Simulation summary

r2SCAN+SOC predicts that Pt_Pd (site 1 of 3) in Mg2Pd8Zn (P4/mmm) (1 in every 32 substituted) has an electronic DOS in a window of about ±0.4 eV centered on the Fermi energy of 0.679 states/eV per atom.
r2SCAN gives Zr2MnZn (P4/mmm) an electronic DOS in a window of about ±0.4 eV centered on the Fermi energy of 0.818 states/eV per atom.
HSE06 predicts that a neutral In vacancy (12-fold site) in Zr4MoIn3 (P4/mmm) (32-atom cell) has an electronic DOS in a window of about ±0.4 eV centered on the Fermi energy of 0.471 states/eV per atom.
vdW-DF3-opt1 gives neutral C_i in CaRhN (P42/mmc) (supercell of 24 atoms) an electronic DOS in a window of about ±0.4 eV centered on the Fermi energy of 0.422 states/eV per atom.
PBEsol predicts that MnSnIn4S8 (R3m) (remark: not the ground state) has an electronic DOS in a window of about ±0.4 eV centered on the Fermi energy of 0.316 states/eV per atom, a spin polarization P close to the Fermi level of -53.16 % and a maximum local spin moment of 1.492 μ_B.
r2SCAN+SOC predicts that Ga substituting for Al (site 3 of 4) in NbMoCoAl9 (P312) (1 in 27) has an electronic DOS in a window of about ±0.4 eV centered on the Fermi energy of 0.591 states/eV per atom.
mBEEF predicts that P_C (site 3 of 7) in Hf2Ta3V2C7 (R3m) (with 4.76% phosphorus) has an electronic DOS in a window of about ±0.4 eV centered on the Fermi energy of 0.321 states/eV per atom.
optPBE-vdW predicts that Mn2Fe2Ni (Cm) has an electronic DOS in a window of about ±0.4 eV centered on the Fermi energy of 1.479 states/eV per atom.
PBEsol predicts that neutral V_Sb in LaPtSb (P63mc) (supercell of 24 atoms) has an electronic DOS in a window of about ±0.4 eV centered on the Fermi energy of 0.352 states/eV per atom.
HSE06 gives neutral Bi_i in Ca5Bi3O12 (P-62m) (supercell of 40 atoms) an electronic DOS in a window of about ±0.4 eV centered on the Fermi energy of 0.141 states/eV per atom.
r2SCAN predicts that neutral Ti_Ni (site 1 of 4) in Ti3MoNi4Si4 (Pm) (supercell of 24 atoms) has an electronic DOS in a window of about ±0.4 eV centered on the Fermi energy of 0.617 states/eV per atom.
HISS gives neutral Ta_Pd in Ta2Nb5Pd (I4/mmm) (supercell of 32 atoms) an electronic DOS in a window of about ±0.4 eV centered on the Fermi energy of 0.839 states/eV per atom.
rev-vdW-DF2 gives Sb2AsS2 (C2/m) an electronic DOS in a window of about ±0.4 eV centered on the Fermi energy of 0.049 states/eV per atom.
PBEsol predicts that Ag_Au in TiAu2Al (Fm-3m) (1 in every 16 substituted) has an electronic DOS in a window of about ±0.4 eV centered on the Fermi energy of 0.640 states/eV per atom.
AM05 predicts that Ti7Al (Fm-3m) has an electronic DOS in a window of about ±0.4 eV centered on the Fermi energy of 1.519 states/eV per atom.
vdW-DF2 gives Y2MnPt3Al4 (P-4m2) an electronic DOS in a window of about ±0.4 eV centered on the Fermi energy of 0.664 states/eV per atom, a spin polarization P close to the Fermi level of -11.10 % and a maximum local spin moment of 2.642 μ_B.
AM05 predicts that Si_Ga in Ir3Ga2Al (P4/mmm) (1 in every 8 substituted) (remark: doubtful: the average over energy may be far from the value at the Fermi level itself, and can even change the other way) has an electronic DOS in a window of about ±0.4 eV centered on the Fermi energy of 0.281 states/eV per atom.
N12 predicts that Cd_Ga (site 1 of 3) in Sr2Pd3AuGa4 (P-4m2) (1 in every 16 substituted) has an electronic DOS in a window of about ±0.4 eV centered on the Fermi energy of 0.495 states/eV per atom.
r2SCAN predicts that neutral V_Pt in Sc4Pt2AgCu (R-3m) (supercell of 32 atoms) has an electronic DOS in a window of about ±0.4 eV centered on the Fermi energy of 0.655 states/eV per atom.
HSE12s gives a neutral Te vacancy in Sc6PtTe2 (P31m) (27-atom cell) an electronic DOS in a window of about ±0.4 eV centered on the Fermi energy of 0.827 states/eV per atom.
WC predicts that ScNiZn4 (Pmma) has an electronic DOS in a window of about ±0.4 eV centered on the Fermi energy of 0.490 states/eV per atom.
HSE06 gives Zr_W (site 1 of 3) in TaNbW4Mo2 (P-4m2) (with 12.5% zirconium) an electronic DOS in a window of about ±0.4 eV centered on the Fermi energy of 0.473 states/eV per atom.
PBEsol predicts that Ta substituting for Sc in Sc2Pd8Te (P4/mmm) (1 in 6) has an electronic DOS in a window of about ±0.4 eV centered on the Fermi energy of 0.276 states/eV per atom.
PBEsol gives Nb_Pt in L12 CrPt3 (Pm-3m) (1 in every 24 substituted) an electronic DOS in a window of about ±0.4 eV centered on the Fermi energy of 1.020 states/eV per atom, a spin polarization P close to the Fermi level of 52.63 %, a total magnetization of the cell of 21.71 μ_B and a maximum local spin moment of 2.813 μ_B.
LDA gives a neutral As vacancy (site 3 of 3) in Ca2Pd3AuAs4 (P-4m2) (40-atom cell) an electronic DOS in a window of about ±0.4 eV centered on the Fermi energy of 0.431 states/eV per atom.
LDA gives a neutral Se vacancy in Y8PtSe3S4 (R-3m) (32-atom cell) an electronic DOS in a window of about ±0.4 eV centered on the Fermi energy of 0.508 states/eV per atom.
PBEsol gives Nb3Co2RuSi3 (Amm2) an electronic DOS in a window of about ±0.4 eV centered on the Fermi energy of 0.793 states/eV per atom, a spin polarization P close to the Fermi level of -0.76 %, a maximum local spin moment of 0.269 μ_B and an enthalpy of mixing ΔH_mix from the P-62m end members NbRuSi and NbCoSi of 6.777 meV atom⁻¹.
vdW-DF3-opt1 predicts that Ga_Zn (next to 3 Pd) in Ba4PdCuZn2 (P-6m2) (1 in every 8 substituted) has an electronic DOS in a window of about ±0.4 eV centered on the Fermi energy of 0.864 states/eV per atom.
HSE06 predicts that neutral V_Se (site 5 of 6) in PdZrMoSe6 (Cm) (supercell of 27 atoms) has an electronic DOS in a window of about ±0.4 eV centered on the Fermi energy of 0.236 states/eV per atom.
r2SCAN+SOC gives Li3LaNb4O12 (Im-3) an electronic DOS in a window of about ±0.4 eV centered on the Fermi energy of 0.197 states/eV per atom.
PBEsol predicts that neutral V_Y in AuCu3-type YTl3 (Pm-3m) (supercell of 32 atoms) has an electronic DOS in a window of about ±0.4 eV centered on the Fermi energy of 0.532 states/eV per atom.
HSE06 predicts that Ba2Pt5Ga4 (Fmmm) has an electronic DOS in a window of about ±0.4 eV centered on the Fermi energy of 0.305 states/eV per atom.